Simulation summary

Crystal; Space group; Case; Functional; Remark; Result
MgHg2N2; P-3m1; neutral vacant Hg site, calculated in a cell of 35 atoms; PBE+D3; -; electronic DOS in a window of about ±0.4 eV centered on the Fermi energy 0.492 states/eV per atom
Fe5CoNi4; P2/m; -; MEAM (force field); without LO-TO splitting; highest phonon wavenumber at q = 0 (without LO–TO splitting) 293 cm^-1
W3GeSi5; Cm; neutral vacant Si site (site 1 of 5), calculated in a cell of 27 atoms; GGA-PBE; -; electronic DOS in a window of about ±0.4 eV centered on the Fermi energy 0.334 states/eV per atom
Rb3KH2F2; I4/mmm; neutral vacant Rb site (next to 4 F and 2 H), calculated in a cell of 32 atoms; PBE+D3(BJ); doubtful: the moment doesn't fit the electron count, so bands are partly filled on this k-mesh; "theoretical largest energy gap near the Fermi level 3.716 eV; theoretical energy separation between the highest filled and lowest empty states 0.000 eV"
(11-20)-oriented TiMoN2 surface; P-6m2; 4.3 Å thick film; PET-OMAD-S (machine-learned potential); -; γ_surf 2.8 J m⁻²
bismuth tellurium iodide; P3m1; nanosheet, 1-layer-thick film; r2SCAN+D3(BJ); -; cleavage energy 0.2 J m⁻²
(001)-oriented Co2GeSi surface; P21; 4.5 Å thick film; r²SCAN; -; γ_surf 2.0 J m⁻²
TaNb2CN2; P3m1; substitutional Bi on the Nb site (next to 6 N), 25% Bi doping; RPBE; -; electronic DOS in a window of about ±0.4 eV centered on the Fermi energy 0.491 states/eV per atom
indium sesquioxide; P21/m; -; r²SCAN; -; mean bond length at the In site for 6-fold coordination 2.235 Å
(001)-oriented Ruddlesden-Popper Sr2MnO4 surface; -; 6.3 Å thick film; GGA-PBE; "not the ground state; doubtful"; "electronic DOS in a window of about ±0.2 eV centered on the Fermi energy 0.089 states/eV per atom; spin polarisation of the electronic states near the Fermi level 99.79 %"
monoclinic InSe; C2/m; sheet, 2 layers; PBE+D3(BJ); -; cleavage energy 0.5 J m⁻²
Ge3As4; P-43m; -; GGA-PBE; -; V/N 24 A^3/atom
Sb2Se2Te; Cm; -; r2SCAN+D4; -; effective mass of electrons 1.00 m₀
δ-hafnium(III) nitride; -; -; PW91; -; "electronic DOS in a window of about ±0.2 eV centered on the Fermi energy 0.312 states/eV per atom; ⟨vF⟩ 10.64 10⁵ m/s"
ZrHf5C5N; Cm; -; GGA-PBEsol; -; "electronic DOS in a window of about ±0.4 eV centered on the Fermi energy 0.155 states/eV per atom; enthalpy of mixing ΔH_mix from the C2/m end members ZrHf5N6 and ZrHf5C6 -34.48 meV/atom"
(100)-oriented t-hafnium dioxide surface; -; 3.6 Å thick film; GGA-PBEsol; -; vertical distance between the film's topmost and bottommost nuclei 1.870 Å